DFT results

Within r2SCAN+rVV10, 1T-TaTe$_2$ (P$\bar{3}$m1, trigonal) (NSP calculation) is found to have a ΔH$_f$ of -0.39 eV per atom.

Within r2SCAN meta-GGA, ordered Hf$_{0.75}$Zr$_{0.25}$O$_2$ (P$\bar{1}$, triclinic) is found to have a ΔH$_f$ of -3.82 eV per atom.